Calculated properties

According to transition-state theory on optB88-vdW//r2SCAN+rVV10 (no better than guessing on published processes), the initial uptake of MoCl5 after the inhibitor diethyl disulfide (100 Pa; a full layer wherever it stays) on uncovered Mo(110) vs. NH₂/NH-terminated amorphous Si₃N₄ (4.3 and 4.3 per nm² respectively) (precursor gas at 10 Pa) (remark: r2SCAN+rVV10 missed its lab check on sticking probabilities; first steps on ideal surfaces, not a film's selectivity; one patch of a glass that a learned potential made; the slab has a lower form; this approach missed its lab check on selectivity; uptake on Mo(110) is rough; uptake on Si3N4 may be too high) has a log10 of the Mo(110)/Si₃N₄ uptake rate ratio at 250 °C of 0.0, a log10 of the Mo(110)/Si₃N₄ uptake rate ratio at 400 °C of 0.0 and a log10 of the Mo(110)/Si₃N₄ uptake rate ratio at 550 °C of 0.4.